| Crystal | Space group | System | Method | Remark | Result |
|---|---|---|---|---|---|
| β-BiFeO3 | Pnma | (010) surface, ending in half a plane of BiO over O | r2SCAN+U | - | local magnetic moment of the topmost Fe atoms 3.73 Bohr magnetons |
| ZrSiO4 | I41/amd | Fe migration by the interstitial mechanism, zircon-type, charge +3, unpaired electrons: 5 | hybrid DFT (HSE06) | - | [0 0 1] migration barrier 0.38 eV |
| Ba₃GeO₅ (001) surface | P4/ncc | terminated by half a layer of Ba over O, from the bulk band edges | hybrid DFT (HSE06) | - | VBM depth below vacuum 2.5 eV |
| La₃SbSe₆ (111) surface | Cmc2₁ | terminated by Sb over 2 Se, from the bulk band edges | r2SCAN+rVV10 | - | VBM depth below vacuum 5.2 eV |
| ordered Ba₀.₇₅Sr₀.₀₅Ca₀.₂ (115) surface | P4/mmm | terminated by Ba₁₅SrCa₄ over Ba₁₅SrCa₄ | DFT (r2SCAN) | - | workfunction 2.5 eV |
| hexagonal La2O3 | P-3m1 | N on O's site next to N on O's site | hybrid DFT (HSE06) | the host may rearrange around N_O–N_O(+8); N_O–N_O(+8) may not be converged; N_O–N_O(+4) may not be converged; a level of N_O–N_O may be missing | (8+/4+) charge transition level above the VBM 0.52 eV; (8+/4+) charge transition level below the CBM 4.78 eV |
| CuInTeS (011) surface | I2₁2₁2₁ | terminated by half a layer of S over Cu | r2SCAN+rVV10 | - | directionally averaged tensile surface stress 0.0 N/m |
| zircon-type HfSiO₄ | - | P–Ti defect pair (P_Si–Ti_Hf) | PBE0 | P_Si–Ti_Hf(-5) may not be converged; some electrons of P_Si(-3) may be the host's own | binding energy of the complex for (P_Si-Ti_Hf)⁵⁻ from P_Si³⁻ + Ti_Hf²⁻ (> 0 is attractive) -0.78 eV |